HSE run on InAl3Zn4Rh4Ir4 (P-42m) finished: IrRhZnAl–IrRhZnIn mixing energy (P-43m endmembers as reference) = 16.88 meV/atom